Crystal & Space group & Case & Functional & Remark & Result \\
\hline
ScGeTe & P4/nmm, No. 129 & (100) surface plane, 9.6 Å thick film & AM05 & doubtful: it includes the strain energy of another functional's geometry & surface energy 1.05 J/m2 \\
CaVAs2O8 & C2/m, No. 12 & (100) surface plane, 4.0 Å thick film & HSE06 & - & largest spin moment on one atom 0.124 μB \\
In7GaP7As & Pm, No. 6 & S at the P position (site 5 of 7), 1 out of 14 & r2SCAN & - & computed widest gap near the Fermi level 0.848 eV; computed gap between filled and empty levels 0.000 eV \\
SrAu2Ag2 & I4/mmm, No. 139 & Pb at the Ag position, 1 out of 10 & r2SCAN+SOC & - & density of states within about 0.4 eV of the Fermi level 0.355 states/eV per atom \\
MgTl2SnS4 & I-42m, No. 121 & Bi at the Sn position, 1 out of 4 & r2SCAN & - & substitution energy 1.75 eV \\
Ge3Si2C & P3m1, No. 156 & Al at the Si position (site 1 of 2), 1 out of 18 & HSE06 & - & density of states within about 0.4 eV of the Fermi level 0.052 states/eV per atom \\
TiNiAg & I4mm & (110) surface, 8.9 Å film & LDA & - & work function 4.39 eV \\
Ba2TeH2 & I4/mmm, No. 139 & (101) surface plane, 12.4 Å thick film & PET-OMAD-S (machine-learned potential) & - & surface energy 0.48 J/m2 \\
Mg2Zn3Se5 & I-4m2 & - & PBEsol & - & volume 23.8 Å³/atom \\
InGa3AlP5 & Cm, No. 8 & (010) surface plane, 5.9 Å thick film & r2SCAN+D4 & - & surface energy 1.06 J/m2 \\
Ba3FeBi2O9 & P-3m1, No. 164 & neutral O vacancy defect (next to 2 Bi), supercell of 30 atoms & PBEsol & - & density of states within about 0.4 eV of the Fermi level 0.194 states/eV per atom; spin polarisation near the Fermi level -44.44 %; net spin moment of the cell 6.224 μB; largest spin moment on one atom 2.531 μB \\
BaSr & - & (10-10)-cut slab, thickness ≈ 11 Å, Eu substituted for the outermost Ba & LDA+U & - & work function 2.66 eV \\
Sc5IrNi4 & P4/mmm, No. 123 & (110) surface plane, 6.6 Å thick film & r2SCAN & doubtful & density of states within about 0.2 eV of the Fermi level 0.733 states/eV per atom \\
Ir4Ni & I4/m, No. 87 & - & PET-OMat-S (machine-learned potential) & - & shear modulus (Hill average) 162.1 GPa; Young's modulus (Hill average) 412.7 GPa; elastic constant C11 486.2 GPa; elastic constant C12 209.6 GPa; elastic constant C13 217.7 GPa; elastic constant C33 461.9 GPa \\
MnNi5 & Cmmm, No. 65 & (100) surface plane, 7.0 Å thick film & vdW-DF2 & - & work function 5.05 eV \\
Ag4Cu & P4/nmm, No. 129 & (100) surface plane, 7.1 Å thick film & PET-MAD-S 1.6 (machine-learned potential) & - & surface energy 1.17 J/m2 \\